Computed values

an isolated pair of neutral Mn and Au atoms, lowest electronic state found, head-on collision, by centre-of-mass energy
functional: scalar-relativistic LDA
remark: not checked against measurements
r_min at 1 eV: 1.807 Å
r_min at 3 eV: 1.730 Å
r_min at 10 eV: 1.571 Å
r_min at 30 eV: 1.355 Å
r_min at 100 eV: 1.090 Å
r_min at 300 eV: 0.865 Å

bond scission of adsorbed Al(CH3)Br that gives AlBr* and CH3* on the Al-terminated (110) surface of Al3Ta
functional: harmonic transition-state theory on r2SCAN+rVV10//rev-vdW-DF2
remark: the same calculation in rev-vdW-DF2 missed its lab check on barriers; the saddle has no imaginary mode on a rigid slab
log10 of the forward rate constant in s⁻¹ at 200 °C: 4.1
log10 of the forward rate constant in s⁻¹ at 300 °C: 5.8
log10 of the forward rate constant in s⁻¹ at 400 °C: 6.8